Calculated properties

Compound  Space group  Functional  Total magnetic moment per atom [μB/atom]
BiCs2I6In  #12  r2SCAN  0.00
tetragonal SrTiO3  I4/mcm  HSE06  0.00
LaIrSi  P213  PBE  0.00
LaPt4Si  #65  r2SCAN  0.00
AsK2Na  #194  r2SCAN+rVV10  0.00
CaMgO2  Fd-3m  r2SCAN+U  0.00
Al3CrO6  R3  r2SCANh  0.00
CoFeTe4Tl2  #121  r2SCAN  0.12